Calculated properties

Within HSE06, a substitutional bismuth dopant (Bi_C) in C (carbon) (Fd3̄m, #227) (neutral, 1 unpaired electron) (remark: from a small supercell, whose images affect the defect strongly) is found to have a d_NN(Bi–C) of 1.95 angstrom, a spring constant for stretching between bismuth and the closest carbon atom of 34.1 eV/Å², a bismuth–carbon separation for the 2nd through 4th closest neighboring carbon atoms of 1.95 angstrom and a radial force constant k_r between Bi and each of the 2nd to 4th closest neighbouring C atoms of 30.9 eV/Å².